Crystal	Case	Theory	Remark	¹⁷O QCC (C_Q) [MHz]
low-density amorphous InGaZnO₄ (4.75 g/cm³)	O atom (bonded to 2 In and 2 Zn; 3.61 Å from the defect) at an O vacancy holding two H (charge +2; as one H on metal and a hydroxyl; the missing O was bonded to 2 In, 1 Ga and 1 Zn; nearest metals Zn at 2.0 Å, Ga at 2.1 Å, In at 2.6 Å, In at 2.7 Å and Ga at 3.3 Å)	LAK on r²SCAN geometries	such values missed their lab check; a learned potential made the glass	1.87